Relaxed structures from a DFT study of these cases:
- an N vacancy with added H near the interface of Si3N4 on the polar faces of GaN
- an N vacancy near the interface of Si3N4 on the polar faces of GaN

They can include metastable forms and reference structures, such as a clean host or a free molecule. Learned potentials proposed many of the starting structures, and made any amorphous part.

A periodic cell (Ga75H22N145Si50, charge +2), relaxed in HSE06:
292
Lattice="11.4786 0 0 -0.4415 11.4701 0 -0.2932 -0.2245 23.9293" pbc="T T T"
H 7.257 10.285 0.034
N 10.161 1.229 0.45
N 0.029 6.629 0.543
N 9.184 4.404 0.689
N 6.995 1.963 0.829
N 3.84 2.712 0.842
N 0.762 3.566 0.838
N 6.131 4.979 0.768
N 2.168 8.856 0.847
N 10.54 9.633 0.801
N 4.304 11.087 0.782
N 1.687 0.43 0.871
N 3.057 5.776 0.899
N 8.307 7.355 0.941
N 5.269 8.077 0.912
N 7.42 10.397 1.022
Ga 8.742 2.498 1.252
Ga 9.233 10.97 1.324
Ga 6.531 0.265 1.45
Ga 0.404 1.68 1.359
Ga 5.691 3.171 1.41
Ga 10.952 4.874 1.417
Ga 4.756 6.26 1.421
Ga 1.78 7.029 1.369
Ga 10.136 7.838 1.356
Ga 0.842 10.18 1.399
Ga 3.378 0.9 1.456
Ga 2.582 4.079 1.467
Ga 7.846 5.558 1.461
Ga 3.919 9.336 1.499
Ga 7.002 8.611 1.573
N 0.357 1.74 3.344
N 8.802 2.502 3.279
N 10.97 4.831 3.346
N 10.107 7.842 3.327
N 9.223 10.933 3.313
N 6.537 0.188 3.411
N 3.48 0.944 3.412
N 5.656 3.258 3.378
N 2.572 3.996 3.414
N 7.878 5.546 3.39
N 4.82 6.314 3.4
N 1.691 7.087 3.364
N 3.913 9.36 3.424
N 0.815 10.118 3.378
N 7.007 8.607 3.482
Ga 7.016 1.991 3.947
Ga 1.685 0.449 3.978
Ga 10.096 1.234 3.989
Ga 3.903 2.729 4.024
Ga 0.805 3.506 3.993
Ga 9.215 4.263 3.979
Ga 6.105 5.024 4.02
Ga 3.025 5.802 3.972
Ga -0.05 6.599 4.02
Ga 8.355 7.329 4.018
Ga 2.125 8.858 4.022
Ga 10.533 9.641 3.98
Ga 7.459 10.423 4.009
Ga 5.232 8.08 4.061
Ga 4.347 11.154 4.055
N 7.013 1.979 5.934
N 9.22 4.27 5.946
N 1.692 0.452 5.964
N 10.099 1.218 5.962
N 3.906 2.737 5.983
N 0.815 3.505 5.959
N 6.122 5.026 5.975
N 3.025 5.8 5.95
N -0.066 6.582 5.983
N 8.347 7.337 5.98
N 5.234 8.09 6.009
N 2.135 8.87 5.979
N 10.531 9.636 5.957
N 7.459 10.403 5.976
N 4.348 11.154 6.008
Ga 6.563 0.203 6.589
Ga 3.45 0.96 6.613
Ga 0.387 1.726 6.613
Ga 8.767 2.483 6.573
Ga 5.677 3.231 6.578
Ga 2.583 4.018 6.589
Ga 10.99 4.781 6.58
Ga 7.888 5.543 6.551
Ga 4.784 6.291 6.587
Ga 1.721 7.081 6.586
Ga 10.103 7.871 6.602
Ga 7.008 8.617 6.571
Ga 3.898 9.368 6.606
Ga 0.817 10.148 6.611
Ga 9.221 10.909 6.602
N 8.766 2.489 8.541
N 5.674 3.223 8.543
N 11.007 4.785 8.546
N 7.887 5.554 8.525
N 4.792 6.279 8.547
N 1.724 7.084 8.542
N 6.558 0.181 8.565
N 3.454 0.959 8.58
N 0.398 1.721 8.599
N 2.589 4.014 8.56
N 10.092 7.893 8.608
N 7.007 8.609 8.56
N 3.899 9.349 8.558
N 0.821 10.141 8.597
N 9.221 10.906 8.575
Ga 9.23 4.279 9.098
Ga 6.115 4.997 9.132
Ga -0.038 6.589 9.119
Ga 8.324 7.334 9.095
Ga 5.224 8.068 9.126
Ga 10.098 1.225 9.185
Ga 6.999 1.967 9.174
Ga 3.904 2.741 9.206
Ga 0.851 3.503 9.226
Ga 3.02 5.791 9.192
Ga 2.139 8.856 9.213
Ga 7.456 10.399 9.176
Ga 4.327 11.135 9.165
Ga 1.717 0.439 9.273
Ga 10.553 9.693 9.269
N 9.218 4.371 11.04
N 10.067 1.25 11.133
N 6.18 4.984 11.098
N -0.045 6.633 11.053
N 5.26 8.022 11.076
N 4.294 11.08 11.109
N 7.007 1.942 11.151
N 3.917 2.761 11.171
N 0.845 3.528 11.236
N 3.028 5.799 11.153
N 2.155 8.828 11.181
N 7.46 10.348 11.159
N 1.734 0.431 11.267
N 10.56 9.761 11.319
Ga 7.92 5.719 11.515
Ga 10.99 4.857 11.632
Ga 6.486 0.137 11.716
Ga 8.772 2.57 11.675
Ga 4.821 6.225 11.706
Ga 6.983 8.568 11.681
Ga 3.94 9.278 11.74
Ga 0.363 1.712 11.847
Ga 5.688 3.202 11.771
Ga 1.713 7.049 11.82
Ga 10.254 7.947 11.754
Ga 3.514 0.964 11.852
Ga 2.621 4.044 11.925
Ga 9.13 11.021 11.885
Ga 0.977 10.127 12.023
H 3.796 1.117 13.446
H 0.202 1.52 13.387
N 6.106 -0.026 13.544
N 8.919 2.952 13.532
N 10.765 5.211 13.563
N 8.077 5.799 13.587
N 5.142 6.04 13.611
N 9.985 7.79 13.599
N 6.983 8.25 13.56
N 1.385 7.132 13.734
N 4.05 8.642 13.732
N 2.95 4.31 13.8
H 7.089 5.604 13.809
N 9.026 -0.004 13.936
N 5.57 3.109 13.863
H -0.061 4.529 14.01
N 1.564 9.813 13.962
H 6.542 3.312 14.111
Si 9.184 4.54 14.061
H 4.266 9.573 14.121
Si 8.416 7.517 14.173
Si 5.475 7.6 14.203
Si -0.211 6.818 14.282
Si 4.549 4.612 14.376
H 0.447 2.663 14.456
Si 2.369 8.336 14.496
H 9.328 10.986 14.498
Si 5.568 1.303 14.566
Si 6.956 11.185 14.628
Si 8.827 1.712 14.709
N 0.534 3.433 15.122
N 7.245 1.376 15.26
Si 2.166 3.923 15.271
Si 0.893 10.604 15.258
N 1.509 0.813 15.499
N 9.192 4.343 15.723
N 10.668 10.645 15.673
N 3.355 2.745 15.832
N 4.642 0.456 15.892
N 10.098 1.846 15.886
N 5.695 7.651 15.9
N 8.469 7.885 15.855
N 6.582 10.173 15.922
N -0.406 6.786 16.007
N 4.703 4.824 16.092
Si 10.607 3.465 16.169
N 2.801 8.039 16.166
Si -0.11 0.803 16.283
Si 3.008 1.184 16.276
H 9.051 5.128 16.347
N 1.942 5.261 16.4
Si 7.025 8.602 16.463
Si 9.806 7.591 16.918
Si 4.371 7.925 16.907
N 1.286 10.027 16.887
Si 5.263 10.87 16.926
Si 4.519 3.331 16.988
H 6.404 2.046 17.07
Si 3.437 5.39 17.213
Si 0.487 5.748 17.164
Si -0.365 10.203 17.303
N 4.24 9.574 17.514
N 11.054 4.218 17.602
Si 2.505 9.166 17.607
N 5.669 2.34 17.713
H 6.808 6.051 17.843
N 2.58 1.36 17.917
N 10.299 8.919 17.938
N -0.153 0.319 17.995
N 9.391 6.43 18.084
N 4.063 6.696 18.098
N 6.83 0.118 18.171
N 3.484 3.997 18.197
N 7.08 8.768 18.16
H 2.06 0.609 18.344
N 0.593 6.753 18.579
H 8.694 2.152 18.78
Si 7.922 5.99 18.805
Si 2.673 2.722 18.947
Si 7.359 10.367 18.887
N 9.651 2.21 19.11
Si 10.055 3.888 19.056
Si 5.879 1.276 19.16
N 8.354 4.427 19.341
N 2.103 8.846 19.329
Si 10.361 0.687 19.425
Si 10.563 6.512 19.38
N 8.973 10.676 19.492
Si 10.1 9.3 19.646
Si 6.498 8.123 19.732
Si 4.275 6.274 19.83
Si 1.597 7.265 19.938
N 4.972 -0.08 19.953
N 1.307 3.028 19.973
N 3.838 2.274 20.1
N 10.935 4.976 20.068
N 5.422 4.898 20.173
N 2.559 5.86 20.259
N 7.494 6.856 20.251
N 9.885 7.773 20.313
N 4.889 7.923 20.268
N 6.638 9.752 20.321
N 6.403 2.478 20.36
Si 7.109 4.045 20.444
N 2.136 0.319 20.498
Si 1.128 4.655 20.617
N -0.031 9.891 20.583
Si 1.715 10.063 20.578
Si 3.771 0.719 20.805
Si 4.898 3.357 20.759
Si 4.777 9.736 20.807
N 10.989 0.932 21.137
Si 1.129 1.597 21.058
H -0.387 10.703 21.102
N 0.687 7.358 21.54
Si 8.688 7.369 21.476
H 0.144 8.218 21.494
N 3.134 9.886 21.668
Si 7.258 10.09 21.923
N 8.368 0.276 22.154
N 7.361 4.3 22.178
N 0.771 4.827 22.322
N 8.195 8.739 22.324
N 4.514 3.626 22.414
N 9.544 6.022 22.361
N 5.525 10.142 22.403
H 7.563 0.824 22.476
N 4.07 0.933 22.477
Si 9.804 1.253 22.511
N 1.674 2.297 22.541
N 10.12 3.028 22.527
H 5.481 6.111 22.567
Si -0.17 6.231 22.646
Si 8.968 4.391 22.842
Si 5.782 4.716 22.945
Si 3.425 2.4 23.05
Si 0.377 3.349 23.045
Si 4.05 10.824 22.961
H 10.179 9.394 23.711
H 5.018 7.907 23.824
H 1.93 8.635 23.756
H 7.962 7.288 23.861

A periodic cell (Ga75H22N145Si50, charge +1, net moment 1 μB), relaxed in HSE06:
292
Lattice="11.4786 0 0 -0.4415 11.4701 0 -0.2932 -0.2245 23.9293" pbc="T T T"
H 7.251 10.285 0.028
N 10.157 1.222 0.446
N 0.025 6.623 0.543
N 9.18 4.398 0.686
N 6.989 1.955 0.82
N 3.834 2.706 0.839
N 0.758 3.559 0.836
N 6.126 4.973 0.765
N 2.16 8.85 0.85
N 10.533 9.627 0.801
N 4.3 11.079 0.778
N 1.68 0.422 0.867
N 3.049 5.771 0.892
N 8.301 7.349 0.935
N 5.261 8.071 0.907
N 7.415 10.392 1.017
Ga 8.735 2.49 1.252
Ga 9.228 10.962 1.329
Ga 0.399 1.673 1.363
Ga 5.686 3.164 1.409
Ga 10.948 4.868 1.418
Ga 4.747 6.255 1.422
Ga 1.773 7.023 1.377
Ga 10.129 7.832 1.359
Ga 0.834 10.174 1.406
Ga 6.527 0.259 1.452
Ga 3.371 0.892 1.455
Ga 2.577 4.075 1.469
Ga 7.841 5.553 1.46
Ga 3.912 9.329 1.501
Ga 6.995 8.605 1.57
N 0.348 1.735 3.343
N 8.793 2.494 3.272
N 10.962 4.828 3.343
N 10.097 7.837 3.324
N 9.214 10.925 3.313
N 6.529 0.181 3.408
N 3.47 0.937 3.409
N 5.646 3.25 3.371
N 2.562 3.992 3.413
N 7.868 5.539 3.384
N 4.807 6.31 3.395
N 1.679 7.082 3.367
N 3.903 9.354 3.423
N 0.804 10.112 3.381
N 6.997 8.601 3.475
Ga 1.675 0.443 3.987
Ga 10.086 1.227 3.993
Ga 7.006 1.985 3.95
Ga 3.893 2.724 4.026
Ga 0.795 3.502 3.999
Ga 9.206 4.257 3.978
Ga 6.092 5.018 4.018
Ga 3.014 5.798 3.982
Ga -0.064 6.596 4.031
Ga 8.344 7.323 4.022
Ga 2.115 8.852 4.031
Ga 10.522 9.632 3.993
Ga 7.45 10.414 4.017
Ga 5.224 8.074 4.066
Ga 4.338 11.147 4.059
N 7 1.973 5.927
N 9.211 4.262 5.934
N 1.678 0.445 5.966
N 10.088 1.211 5.96
N 3.89 2.731 5.979
N 0.8 3.505 5.959
N 6.099 5.019 5.962
N 3.007 5.8 5.954
N -0.087 6.583 5.989
N 8.331 7.327 5.969
N 5.225 8.086 6.007
N 2.124 8.865 5.985
N 10.517 9.623 5.965
N 7.449 10.394 5.977
N 4.336 11.147 6.005
Ga 7.87 5.533 6.547
Ga 6.553 0.196 6.594
Ga 3.438 0.954 6.617
Ga 0.375 1.724 6.619
Ga 8.754 2.48 6.575
Ga 5.663 3.226 6.581
Ga 2.57 4.016 6.595
Ga 10.972 4.782 6.592
Ga 4.771 6.289 6.596
Ga 1.698 7.078 6.602
Ga 10.069 7.861 6.639
Ga 7.003 8.603 6.593
Ga 3.89 9.36 6.616
Ga 0.801 10.14 6.624
Ga 9.211 10.903 6.613
N 8.751 2.482 8.532
N 5.653 3.211 8.535
N 7.856 5.52 8.485
N 4.774 6.28 8.548
N 6.547 0.177 8.56
N 3.442 0.953 8.577
N 0.388 1.726 8.597
N 2.572 4.015 8.559
N 10.986 4.793 8.552
N 1.693 7.087 8.553
N 10.037 7.884 8.632
N 7.001 8.6 8.56
N 3.891 9.345 8.562
N 0.806 10.138 8.605
N 9.214 10.906 8.579
Ga 9.201 4.279 9.102
Ga 6.097 4.988 9.14
Ga 5.228 8.066 9.148
Ga 10.085 1.229 9.184
Ga 6.985 1.964 9.178
Ga 3.887 2.739 9.209
Ga 0.831 3.513 9.233
Ga 2.999 5.796 9.197
Ga -0.078 6.604 9.153
Ga 8.26 7.275 9.211
Ga 2.132 8.857 9.224
Ga 7.446 10.39 9.181
Ga 4.318 11.133 9.171
Ga 1.705 0.441 9.278
Ga 10.536 9.684 9.293
N 9.194 4.369 11.031
N 10.064 1.277 11.124
N 6.103 4.948 11.094
N 2.992 5.819 11.148
N -0.113 6.691 11.089
N 5.307 8.035 11.088
N 4.29 11.088 11.112
N 6.993 1.949 11.152
N 3.887 2.759 11.168
N 0.823 3.554 11.234
N 2.172 8.841 11.187
N 7.455 10.38 11.151
N 1.738 0.457 11.266
N 10.605 9.822 11.36
Ga 10.957 4.891 11.624
Ga 7.836 5.67 11.569
Ga 6.487 0.138 11.714
Ga 8.761 2.584 11.675
Ga 4.8 6.244 11.7
Ga 10.033 8.008 11.689
Ga 7.119 8.536 11.665
Ga 3.973 9.274 11.74
Ga 0.355 1.732 11.84
Ga 5.657 3.195 11.775
Ga 1.667 7.075 11.81
Ga 3.51 0.972 11.851
Ga 2.604 4.062 11.919
Ga 9.133 11.043 11.853
Ga 0.984 10.143 12.005
H 3.813 1.128 13.448
H 0.201 1.531 13.382
N 6.108 -0.008 13.547
N 8.944 2.978 13.526
N 8.194 5.847 13.499
N 10.825 5.226 13.572
N 5.044 6.085 13.598
N 7 8.273 13.569
N 1.441 7.131 13.749
N 10.067 7.878 13.708
N 4.079 8.68 13.738
N 2.95 4.286 13.798
N 9.022 0.025 13.926
N 5.57 3.125 13.862
H 0.004 4.543 13.995
Si 9.179 4.594 14.028
N 1.574 9.808 13.967
H 6.54 3.361 14.087
H 10.27 8.811 14.077
H 4.303 9.615 14.112
Si 8.37 7.415 14.161
Si 5.498 7.6 14.182
Si -0.118 6.769 14.315
H 0.453 2.664 14.445
Si 4.555 4.638 14.356
Si 2.418 8.349 14.49
H 9.325 11.032 14.486
Si 5.572 1.325 14.56
Si 6.96 11.201 14.624
Si 8.824 1.744 14.696
N 0.55 3.416 15.13
N 7.247 1.393 15.264
Si 2.181 3.907 15.269
Si 0.924 10.603 15.263
N 1.518 0.808 15.507
N 9.211 4.358 15.697
N 10.687 10.622 15.656
N 3.367 2.736 15.84
N 8.482 7.861 15.846
N 4.652 0.454 15.897
N 10.099 1.844 15.882
N 5.71 7.651 15.891
N 6.603 10.181 15.921
N -0.376 6.77 16.028
Si 10.609 3.468 16.149
N 4.704 4.824 16.085
N 2.82 8.038 16.17
Si -0.111 0.797 16.267
Si 3.021 1.178 16.283
H 9.042 5.122 16.336
N 1.949 5.247 16.405
Si 7.041 8.598 16.443
Si 9.812 7.569 16.915
Si 4.393 7.922 16.901
N 1.301 10.025 16.896
Si 5.276 10.867 16.919
Si 4.533 3.332 16.981
H 6.41 2.041 17.062
Si 3.449 5.388 17.204
Si 0.499 5.725 17.18
Si -0.354 10.19 17.296
N 4.258 9.57 17.519
N 11.053 4.202 17.6
Si 2.525 9.158 17.604
N 5.682 2.341 17.713
H 6.814 6.043 17.837
N 2.584 1.354 17.922
N 10.309 8.905 17.93
N -0.157 0.306 17.981
N 9.4 6.418 18.089
N 4.074 6.692 18.096
N 7.091 8.763 18.15
N 6.843 0.116 18.172
N 3.499 3.996 18.198
H 2.055 0.608 18.345
N 0.602 6.736 18.593
H 8.72 2.132 18.709
Si 7.926 5.981 18.8
Si 2.681 2.722 18.942
Si 7.367 10.359 18.879
N 9.65 2.197 19.11
Si 10.056 3.876 19.05
Si 5.892 1.273 19.155
N 8.356 4.417 19.339
N 2.113 8.836 19.329
Si 10.365 0.676 19.417
Si 10.567 6.499 19.385
N 8.981 10.663 19.488
Si 10.108 9.288 19.637
Si 6.505 8.118 19.72
Si 4.282 6.268 19.824
N 4.978 -0.082 19.95
Si 1.606 7.257 19.943
N 1.313 3.023 19.969
N 3.836 2.274 20.105
N 10.934 4.96 20.07
N 5.428 4.893 20.175
N 7.499 6.851 20.245
N 2.568 5.854 20.266
N 9.892 7.765 20.313
N 4.897 7.918 20.264
N 6.642 9.746 20.314
N 6.404 2.471 20.363
Si 7.112 4.037 20.442
N 2.141 0.312 20.497
Si 1.13 4.648 20.617
N -0.023 9.883 20.573
Si 1.722 10.056 20.572
Si 3.776 0.717 20.8
Si 4.901 3.352 20.759
Si 4.783 9.732 20.8
N 10.992 0.927 21.13
Si 1.133 1.592 21.053
H -0.381 10.694 21.092
N 0.692 7.351 21.545
Si 8.691 7.362 21.472
H 0.148 8.211 21.496
N 3.14 9.88 21.663
Si 7.261 10.083 21.916
N 8.37 0.269 22.148
N 7.362 4.295 22.176
N 0.771 4.82 22.322
N 8.198 8.732 22.319
N 4.514 3.62 22.413
N 9.545 6.015 22.358
N 5.53 10.138 22.397
H 7.567 0.813 22.477
N 4.072 0.927 22.474
Si 9.806 1.246 22.507
N 1.673 2.291 22.537
N 10.12 3.021 22.524
H 5.483 6.106 22.563
Si -0.169 6.224 22.648
Si 8.968 4.385 22.841
Si 5.782 4.71 22.944
Si 3.425 2.393 23.048
Si 0.376 3.341 23.044
Si 4.052 10.817 22.958
H 10.174 9.388 23.711
H 5.008 7.9 23.819
H 1.92 8.627 23.759
H 7.957 7.283 23.855

A periodic cell (Ga75H22N145Si50), relaxed in HSE06:
292
Lattice="11.4786 0 0 -0.4415 11.4701 0 -0.2932 -0.2245 23.9293" pbc="T T T"
H 7.258 10.277 0.024
N 10.157 1.218 0.444
N 0.024 6.619 0.54
N 9.179 4.394 0.682
N 6.989 1.948 0.812
N 3.832 2.702 0.834
N 0.757 3.555 0.831
N 6.125 4.969 0.761
N 2.158 8.845 0.848
N 10.532 9.622 0.798
N 4.298 11.074 0.774
N 1.678 0.416 0.863
N 3.046 5.767 0.886
N 8.3 7.345 0.929
N 5.259 8.067 0.901
N 7.416 10.386 1.012
Ga 8.734 2.484 1.248
Ga 9.227 10.957 1.33
Ga 6.526 0.252 1.448
Ga 0.398 1.669 1.36
Ga 5.685 3.157 1.402
Ga 10.948 4.865 1.415
Ga 4.744 6.251 1.418
Ga 1.77 7.017 1.377
Ga 10.128 7.827 1.358
Ga 0.832 10.169 1.407
Ga 3.37 0.887 1.452
Ga 2.576 4.071 1.466
Ga 7.84 5.549 1.456
Ga 3.91 9.325 1.499
Ga 6.993 8.6 1.567
N 0.348 1.728 3.338
N 8.793 2.483 3.263
N 10.963 4.823 3.337
N 10.095 7.829 3.319
N 9.213 10.915 3.312
N 6.528 0.171 3.403
N 3.467 0.928 3.403
N 5.644 3.239 3.361
N 2.561 3.987 3.408
N 7.866 5.531 3.377
N 4.803 6.305 3.387
N 1.675 7.075 3.364
N 3.902 9.346 3.419
N 0.801 10.104 3.38
N 6.995 8.594 3.469
Ga 7.005 1.976 3.947
Ga 1.673 0.435 3.989
Ga 10.086 1.217 3.993
Ga 3.891 2.716 4.023
Ga 0.794 3.496 3.998
Ga 9.207 4.247 3.969
Ga 6.087 5.01 4.007
Ga 3.011 5.793 3.984
Ga -0.069 6.591 4.036
Ga 8.343 7.316 4.023
Ga 2.114 8.845 4.033
Ga 10.519 9.62 4.001
Ga 7.449 10.403 4.022
Ga 5.225 8.067 4.069
Ga 4.337 11.14 4.058
N 6.999 1.961 5.919
N 9.216 4.245 5.914
N 6.087 5.006 5.941
N 1.676 0.435 5.963
N 10.088 1.197 5.955
N 3.885 2.721 5.971
N 0.799 3.497 5.954
N 3.003 5.794 5.951
N -0.093 6.579 5.989
N 8.328 7.312 5.96
N 5.226 8.078 6.006
N 2.123 8.857 5.982
N 10.513 9.607 5.969
N 7.448 10.379 5.978
N 4.335 11.139 6.001
Ga 7.866 5.511 6.528
Ga 6.554 0.184 6.596
Ga 3.437 0.945 6.618
Ga 0.373 1.716 6.621
Ga 8.755 2.467 6.571
Ga 5.66 3.216 6.575
Ga 2.568 4.008 6.597
Ga 10.97 4.776 6.591
Ga 4.77 6.28 6.596
Ga 1.692 7.071 6.607
Ga 7.008 8.584 6.615
Ga 3.89 9.351 6.62
Ga 0.797 10.13 6.629
Ga 9.21 10.889 6.621
Ga 10.053 7.848 6.668
N 7.844 5.46 8.429
N 8.754 2.459 8.52
N 5.645 3.192 8.521
N 10.987 4.79 8.544
N 4.773 6.273 8.544
N 6.547 0.165 8.556
N 3.44 0.945 8.572
N 0.387 1.721 8.595
N 2.571 4.01 8.556
N 1.689 7.081 8.554
N 7.012 8.572 8.573
N 3.891 9.338 8.562
N 0.804 10.131 8.602
N 9.216 10.892 8.582
N 10.011 7.868 8.652
Ga 9.2 4.262 9.091
Ga 6.098 4.97 9.129
Ga 5.235 8.061 9.148
Ga 10.086 1.214 9.189
Ga 6.987 1.957 9.171
Ga 3.885 2.733 9.209
Ga 0.827 3.513 9.235
Ga 2.999 5.793 9.199
Ga -0.091 6.607 9.161
Ga 2.13 8.851 9.229
Ga 7.447 10.369 9.183
Ga 4.318 11.127 9.173
Ga 1.704 0.435 9.28
Ga 8.228 7.178 9.3
Ga 10.535 9.663 9.305
N 9.21 4.338 11.012
N 10.07 1.27 11.126
N 6.992 1.965 11.14
N 6.104 4.944 11.076
N 3.007 5.82 11.148
N -0.089 6.697 11.088
N 5.286 8.046 11.091
N 4.291 11.094 11.113
N 3.893 2.766 11.165
N 0.828 3.563 11.229
N 2.169 8.847 11.19
N 7.443 10.43 11.152
N 1.754 0.481 11.26
N 10.661 9.875 11.345
Ga 7.865 5.719 11.478
Ga 10.948 4.9 11.635
H 8.708 8.309 11.551
Ga 6.482 0.177 11.71
Ga 8.768 2.584 11.672
Ga 4.82 6.236 11.7
Ga 7.004 8.657 11.742
Ga 0.358 1.743 11.835
Ga 5.665 3.214 11.767
Ga 1.692 7.067 11.828
Ga 3.956 9.284 11.752
Ga 3.519 0.988 11.853
Ga 2.607 4.065 11.918
Ga 10.283 8.085 11.88
Ga 9.148 11.04 11.871
Ga 1.013 10.18 12.02
H 3.806 1.131 13.447
H 0.216 1.539 13.378
N 8.161 5.849 13.45
N 6.117 0 13.545
N 8.936 2.974 13.522
N 10.825 5.215 13.569
N 5.039 6.082 13.6
N 6.998 8.28 13.592
N 10.073 7.867 13.724
N 4.08 8.675 13.744
N 2.952 4.28 13.8
N 1.429 7.14 13.752
N 9.031 0.019 13.929
N 5.576 3.124 13.864
H -0.001 4.536 13.985
Si 9.159 4.613 13.993
N 1.6 9.837 13.969
H 6.548 3.37 14.079
Si 8.442 7.436 14.121
H 4.3 9.606 14.127
Si 5.506 7.591 14.192
Si -0.174 6.825 14.301
Si 4.558 4.635 14.357
H 0.452 2.669 14.452
Si 2.406 8.353 14.487
H 9.332 11.005 14.482
Si 5.592 1.329 14.565
Si 6.969 11.194 14.622
Si 8.832 1.743 14.692
N 0.553 3.411 15.147
N 7.256 1.386 15.271
Si 2.179 3.91 15.271
Si 0.902 10.609 15.257
N 1.522 0.816 15.508
N 9.197 4.375 15.672
N 10.676 10.662 15.67
N 3.37 2.74 15.844
N 8.469 7.83 15.846
N 4.66 0.46 15.896
N 10.094 1.86 15.889
N 5.699 7.646 15.9
N 6.602 10.174 15.92
N -0.373 6.768 16.034
Si 10.593 3.49 16.135
N 4.707 4.826 16.088
N 2.812 8.043 16.174
Si -0.105 0.823 16.275
Si 3.025 1.178 16.277
H 9.028 5.148 16.299
N 1.951 5.245 16.413
Si 7.046 8.582 16.431
Si 9.811 7.572 16.894
Si 4.384 7.927 16.902
N 1.288 10.03 16.893
Si 5.278 10.864 16.911
Si 4.536 3.334 16.981
H 6.41 2.038 17.057
Si 3.451 5.388 17.205
Si 0.495 5.734 17.169
Si -0.368 10.206 17.29
N 4.251 9.577 17.521
N 11.04 4.21 17.595
Si 2.514 9.165 17.594
N 5.688 2.343 17.713
H 6.809 6.051 17.839
N 2.596 1.352 17.923
N 10.304 8.913 17.925
N -0.153 0.322 17.993
N 9.399 6.431 18.09
N 4.071 6.693 18.099
N 7.087 8.763 18.145
N 6.847 0.116 18.169
N 3.506 3.997 18.204
H 2.05 0.611 18.334
N 0.603 6.735 18.596
H 8.729 2.133 18.679
Si 7.928 5.989 18.793
Si 2.68 2.723 18.938
Si 7.369 10.356 18.872
Si 10.051 3.882 19.042
Si 5.902 1.271 19.149
N 9.64 2.202 19.121
N 8.35 4.423 19.333
N 2.112 8.839 19.327
Si 10.362 0.682 19.417
Si 10.565 6.504 19.378
N 8.98 10.666 19.49
Si 10.11 9.29 19.628
Si 6.504 8.12 19.712
Si 4.278 6.271 19.822
N 4.981 -0.074 19.95
Si 1.604 7.259 19.939
N 1.306 3.024 19.962
N 3.82 2.282 20.119
N 10.927 4.964 20.069
N 5.426 4.897 20.179
N 7.498 6.854 20.244
N 2.566 5.856 20.269
N 9.896 7.77 20.315
N 4.897 7.92 20.264
N 6.642 9.748 20.31
N 6.399 2.475 20.359
Si 7.108 4.043 20.435
N 2.141 0.313 20.498
Si 1.123 4.649 20.609
N -0.024 9.884 20.573
Si 1.72 10.057 20.567
Si 3.775 0.72 20.798
Si 4.897 3.355 20.757
Si 4.784 9.734 20.795
Si 1.132 1.594 21.047
N 10.991 0.928 21.132
H -0.382 10.695 21.091
N 0.693 7.354 21.549
Si 8.69 7.366 21.466
H 0.147 8.212 21.497
N 3.141 9.88 21.66
Si 7.261 10.084 21.91
N 8.37 0.269 22.148
N 7.361 4.295 22.172
N 0.769 4.819 22.317
N 8.197 8.733 22.319
N 4.516 3.62 22.414
N 9.543 6.017 22.357
N 5.53 10.139 22.394
H 7.568 0.81 22.487
N 4.072 0.926 22.474
Si 9.807 1.245 22.504
N 1.673 2.292 22.533
N 10.119 3.02 22.524
H 5.485 6.106 22.565
Si -0.171 6.224 22.644
Si 8.967 4.385 22.837
Si 5.783 4.709 22.94
Si 3.423 2.393 23.043
Si 0.376 3.341 23.039
Si 4.052 10.815 22.953
H 10.172 9.385 23.709
H 7.958 7.28 23.85
H 5.007 7.898 23.813
H 1.916 8.622 23.757
